Simulation summary

Q: What does r2SCAN give for Mg at the Σ3(111)[1-10] coherent twin boundary in fcc Al (boundary loaded with 1.21 solute atoms per nm²) (remark: this method missed its lab check; the solute's site lies off the boundary plane)?
A: The solute segregation energy from its most stable site in bulk Al to the most favourable segregation site (negative for exothermic segregation) is -0.03 eV.

Q: What does r2SCAN molecular dynamics give for the recoil ejection of SiH2 from the surface of initially clean Si(100)-p(2×2) (asymmetric dimers) with 5.1 HBr/nm² added (SiH<sub>2</sub> with 2 Si-Si bonds to the surface given 6.18 eV of translational energy straight out along the normal, its Si starting 2.05 Å under the highest atom, single run in a 1.18 nm² cell at 0 K)?
A: The max atomic displacement (slab atoms, at the time of SiH<sub>2</sub> escape) is 0.58 Å.

Q: What does RPBE on r2SCAN geometries give for the recoil ejection of Br from the surface of Br-modified Cu(110) (2.8 Br nm⁻² added to the bare surface) (outermost Br atom with 2 Br-Cu bonds to the surface, recoil along the outward surface normal, 0.72 nm² cell, 0 K) (remark: the same calculation in r2SCAN missed its lab check on differences between elements' cohesive energies)?
A: The energy required to fully detach neutral Br without re-optimisation of any atomic positions is 2.79 eV.

Task: estimate the LAK on r2SCAN geometries result for an O atom (bonded to 1 In and 2 Ga; 3.01 Å from the defect) at an O vacancy (charge 0; the missing O was bonded to 1 In and 2 Ga; nearest metals Ga at 1.5 Å, Ga at 1.7 Å, In at 2.2 Å, Ga at 3.5 Å and Ga at 3.6 Å) in a-In-Ga-O (cation ratio In:Ga = 1:5) (remark: such values missed their lab check; a learned potential made the glass).
Answer: ¹⁷O QCC (C_Q) 3.69 MHz

Task: estimate the PBEsol + Landauer transport result for the bcc W Σ5 (310)[001] symmetrical tilt grain boundary containing O (interstitial segregant, 3.15 atoms/nm² of boundary) (remark: the same calculation in r2SCAN missed its lab check on pure metals' clean boundaries; the solute changed the boundary's structure; may not be converged).
Answer: segregation-induced change in GB specific resistance 0.34 fΩ m², ASR (area-specific resistance) 1.37 fΩ m², mean electron reflectivity 56.5 % and ballistic Landauer conductance per unit area 0.4136 ×10¹⁵ S/m²

Task: estimate the r2SCAN molecular dynamics result for one impact of a neutral 15 eV Ar atom on reorganized amorphous Si<sub>3</sub>N<sub>4</sub> network with fluorine and NH present (normal incidence, b(H) = 1.77 Å and b(N) = 1.30 Å, with H 0.7 Å above the top and N at it, T<sub>s</sub> = 0 K) (remark: one trajectory, not a mean; a learned potential made the glass).
Answer: residual kinetic energy of the retained atoms when the run ends at 261 fs 4.69 eV, change in potential energy ΔU at the end of the trajectory, t = 261 fs 3.60 eV and time-integrated power lost through damping to the surrounding solid at the end of the 261 fs trajectory 4.59 eV

Task: estimate the HSE06 on r2SCAN geometries result for a Zn atom (bonded to 5 O; 3.57 Å from the defect) at an O vacancy holding one H (charge -1; as H on metal; the missing O was bonded to 1 Ga and 2 Zn; nearest metals Zn at 1.5 Å, Zn at 2.1 Å, Ga at 2.7 Å, Ga at 2.9 Å and Ga at 3.4 Å) in a-Ga-Zn-O (cation ratio Ga:Zn = 1:1) (remark: such values missed their lab check; a learned potential made the glass; metals trap two of the electrons).
Answer: ⁶⁷Zn quadrupolar coupling constant C_Q -14.5 MHz

Task: estimate the HSE06 result for a vacancy on the gallium sublattice next to substitutional zirconium on the gallium site in beta-gallia (C2/m) (Ga sites: CN = 4 to O, d<sub>avg</sub> = 1.84 Å, and CN = 4 to O, d<sub>avg</sub> = 1.84 Å, M = 2 μB (q = +2), 1 μB (q = +1)) (remark: the same atoms are lower as another defect; one charge is never the lowest (negative U); the pair isn't bound at some charges; one vibration describes it poorly; such values missed their lab check).
Answer: Huang–Rhys factor S for relaxation in charge state +2 from the geometry of charge state +1 61, effective phonon energy ħΩ in charge state +2, along the +2/+1 configuration coordinate 20 meV, Huang–Rhys factor S for relaxation in charge state +1 from the geometry of charge state +2 80 and effective phonon energy ħΩ in charge state +1, along the +2/+1 configuration coordinate 30 meV

Q: What does HSE06 give for an N dangling bond (backed by two Si) with added F near the interface of Si3N4 on the polar faces of GaN (1.8 Å into the amorphous Si3N4 from interface 2, the N face, (000-1), of GaN against Si3N4) (remark: one site in one model; a metastable level; the glass itself may hold the carrier; a lower structure may be missing; the passivant doesn't stay bonded at the defect; the defect moves or rebonds away from this site; a nearby site is lower; a lower state of another sort isn't counted; this method missed its lab check)?
A: The ε(0/-1) − E<sub>VBM</sub>, GaN is 0.44 eV.

Task: estimate the rev-vdW-DF2 result for the reaction Ni(Me-amd)* → Ni* + Me-amd* on Si-terminated NiSi2(111) precovered with 5.2 Cl per nm² (1.15 nm² cell, Me-amd: N,N'-dimethylacetamidinate).
Answer: length of the breaking Ni-N bond in the transition state 2.04 Å, ν<sub>imag</sub> of the transition state (magnitude, slab frozen) 35 cm⁻¹, q<sub>Bader</sub>(ads) at the TS -0.52 e and ΔE<sub>ZPE</sub>‡ for the forward reaction -0.04 eV

Q: What does transition-state theory on rev-vdW-DF2//r2SCAN+rVV10 give for the etch step (*O)2SiF2 + CF3(g) → (*O)SiF2• + *OCF3 (CF3• breaking the Si-O back bond, from the O side; once the site has reacted with 1 HF) on F-covered amorphous SiO<sub>2</sub> (4.1 F atoms/nm²) (starting geometry around one Si atom: Si-F bonds of 1.56 and 1.57 Å, Si-O bonds of 1.60 and 1.60 Å, in a cell of 1.45 nm²) (remark: r2SCAN+rVV10 missed its lab check on barriers; one patch of a glass that a learned potential made; one site of one small amorphous model; semilocal DFT tends to lower or remove radicals' barriers; the surface is metastable, as it has a lower form)?
A: The lg(k/s⁻¹) at 25 °C, reactant already adsorbed is -42.5 and the lg(k/s⁻¹) at 250 °C, reactant already adsorbed is -19.2.

Q: What does RPBE//rev-vdW-DF2 give for the reaction Al(CH3CH(CH2)CH3)I* → Al(CH3CH(CH2)CH3)* + I* on Al/Cu-terminated θ-CuAl2(101)?
A: The E<sub>a</sub> from the adsorbed reactant is 0.30 eV.

Task: estimate the r2SCAN+rVV10//rev-vdW-DF2 result for the reaction CH2CCHCCH* → CHCCHCCH* + H* on Ir(100) (remark: not checked against measurements).
Answer: ΔE<sub>rxn</sub> (species adsorbed separately) -0.20 eV

Q: What does HSE06 give for substitutional chromium on the aluminum site in α-aluminium oxide (R-3c) (charge -1, spin 2, about C1 symmetry, nucleus: O with 3 Al at 1.79 to 1.91 Å and 1 Cr at 2.04 Å, 2.04 Å from the atom with the most spin)?
A: The smallest-magnitude principal value of the ¹⁷O hyperfine tensor is -6.61 MHz, the intermediate-magnitude principal value of the ¹⁷O hyperfine tensor is -7.08 MHz, the principal component of A(¹⁷O) with the largest absolute value is -9.65 MHz and the core correction A<sub>1c</sub> to the ¹⁷O Fermi-contact hyperfine coupling is 1.07 MHz.

Q: What does HSE06 give for substitutional lanthanum on the hafnium site next to substitutional carbon on the oxygen site in monoclinic hafnium dioxide (P2<sub>1</sub>/c) (most stable geometry for each charge state) (remark: the supercell may bias an open shell's anisotropy; its two charges lie on unlike sites or axes; not checked against measurements)?
A: The ε(-1/-2) − E<sub>VBM</sub> at ΔV/V = -1.5% (hydrostatic) is 3.755 eV, the ε(-1/-2) − E<sub>VBM</sub> at ΔV/V = +1.5% (hydrostatic) is 3.621 eV, the CTL (-1/-2) referenced to the valence band edge, +2% in-plane biaxial strain on (001) is 3.445 eV, the (-1/-2) charge transition level above the VBM at -1% strain under uniaxial stress along [100] is 3.789 eV and the (-1/-2) charge transition level above the VBM at +1% strain under uniaxial stress along [100] is 3.562 eV.

Q: What does PBEsol give for an isolated Co adatom at the A step of stepped Ru(0001) (square microfacet)?
A: The minimum Ru distance at the step's foot is 2.38 Å, the AIM atomic charge at the step's foot is 0.12 e and the absolute value of the Hirshfeld magnetic moment at the step's foot is 1.59 Bohr magnetons.

Q: What does RPBE give for diffusion of the pair of substitutional Si and a vacancy on Al sites along the coincidence interface of Al-terminated θ-CuAl2(001) with O-terminated α-quartz SiO2(0001) (3:5 supercell match, relative rotation 15°, with the strain (3.5% and -0.4%) applied to SiO<sub>2</sub>) (remark: the same calculation in r2SCAN missed its lab check; an idealized interface; a path might leave an antisite behind; may depend on the cell's width)?
A: The migration energy along [010] is 1.72 eV, the migration energy along [-100] is 1.72 eV, the minimum migration barrier over directions, relative to the bulk value is 1.02 eV and the migration barrier in the easiest direction minus the bulk's, plus the segregation energy is -0.74 eV.

Task: estimate the r2SCAN on r2SCAN+rVV10 geometries result for one NH3 molecule in amorphous SiOₓ with x = 1.5 (modelled as Si44O66) (at one cell's bottleneck, centred 2.77 Å from the nearest atom of the undisturbed glass, closest contact H to O 2.32 Å) (remark: not checked against measurements; the glass is a bond-switching model; for the intact gas, which may also react with the glass; the gas only turns or shifts at the saddle; one of the path's saddles is unconfirmed, so the barrier may be too low).
Answer: E<sub>a</sub> for permeation (highest transition state on the easiest route through the glass vs. the free gas) 0.22 eV and percolation barrier for diffusion through the glass, measured from the deepest site 0.71 eV

Task: estimate the HSE06 on r2SCAN geometries result for hexagonal germanium(IV) nitride (P6<sub>3</sub>/m) (structure type β-Si<sub>3</sub>N<sub>4</sub>, shear loading on (01-10) parallel to [0001], other σ<sub>ij</sub> = 0) (remark: the same calculation in r2SCAN missed its lab check).
Answer: τ<sub>ideal</sub> (est. at r2SCAN γ<sub>peak</sub>) 13.5 GPa

Q: What does PBEsol ΔSCF on r2SCAN geometries give for the hydrogen interstitial next to a vacancy on the selenium sublattice in zincblende zinc(II) selenide (charge +1, atom: Zn with 3 Se at 2.37 Å, 3.0 Å from the defect) (remark: such values missed their lab check, which had only other elements)?
A: The E<sub>B</sub>(Zn 2p) − E<sub>B</sub>(Zn 2p, perfect crystal) is 0.83 eV.

Q: What does optB88-vdW on rev-vdW-DF2 geometries give for an ordered monolayer of the alcohol C12H26O (R-OH → RO* + H*, R = dodecyl, H* on a surface anion) on unfunctionalized AlN(10-10) (remark: not checked against measurements; a small difference, which magnifies errors)?
A: The reaction energy per additional molecule as coverage goes from 2.59 to 3.24 nm⁻² (negative if favourable) is -4.6 eV and the reaction energy per additional molecule as coverage goes from 3.24 to 4.32 nm⁻² (negative if favourable) is -4.6 eV.

Task: estimate the ωB97M-V/C-PCM//B3LYP-D4 result for the aqueous cleavage of the Si-B bond of SiH2(OH)-BH3⁻ (a cluster model of boron-doped silicon) by acid hydrolysis with H3O⁺ (3 further explicit waters, etchant at 1 mol/L, direct path with no adduct) (remark: this method missed its lab check; the change with temperature is unreliable; probably too high, as the hydronium must stay beside the bond).
Answer: log10(k<sub>Eyring</sub>/s⁻¹) per bond at 80 °C with 1 mol/L etchant 3.5 and log10(k<sub>Eyring</sub>/s⁻¹) per bond at 160 °C with 1 mol/L etchant 3.7

Q: What does ωB97M-V/SMD//B3LYP-D4 give for the aqueous-phase attack of the OH⁻ ion that cleaves the Si–N bond of Si(NH<sub>2</sub>)(OH)<sub>2</sub>-NH<sub>2</sub> (a cluster representing silicon nitride) (explicit solvation by 3 further H2O, 1 mol dm⁻³ etchant, by an associative mechanism) (remark: this method missed its lab check)?
A: The ΔG of adduct intermediate IM4 with respect to the separate reactants at 25 °C is 3.6 kJ mol⁻¹ and the TS4 Gibbs energy ΔG referenced to the separate reactants at 25 °C (Si–N bond rupture) is 5.5 kJ mol⁻¹.

Task: estimate the RPBE on r2SCAN geometries result for migration of the magnesium interstitial in hexagonal titanium diboride (P6/mmm) (remark: not checked against measurements; may not be converged with the cell's size).
Answer: solution energy at the highest saddle point, relative to bulk Mg 12.22 eV